DFT results

Q: What does DFT-PBEsol give for a (001) superlattice of perovskite SrTiO3 and SrSnO3 (1 and 1 cation planes in turn, stress-free, space group P1, pseudocubic axes a ≤ b) (remark: not checked against measurements; functionals disagree on how polar it is; the cell is polar, so this may be a frozen ferroelectric's response; its symmetry isn't settled; omits the quantum motion that keeps real SrTiO3 non-polar)?
A: The point-charge polarization with formal ionic charges is 8.5 μC/cm².

Task: estimate the r2SCAN+rVV10 result for perovskite SrTiO3 with 1 Sr replaced by La and 1 Ti by Al in a supercell of 4 formula units (lowest arrangement found, (001) film clamped to the lattice of SrMoO3, space group P1, pseudocubic axes a ≤ b) (remark: not checked against measurements; for one orientation of the dopants; the cell is polar, so this may be a frozen ferroelectric's response; omits the quantum motion that keeps real SrTiO3 non-polar; includes local shifts around the defects).
Answer: point-charge polarization with formal ionic charges 12.1 μC/cm²